Calculated properties

r2SCAN0 predicts that B2 LuIr (Pm-3m) has a spin magnetic moment of Ir of 0.28 Bohr magnetons.
vdW-DF-cx predicts that post-perovskite calcium iridate has a spin magnetic moment of Ir of 0.25 Bohr magnetons.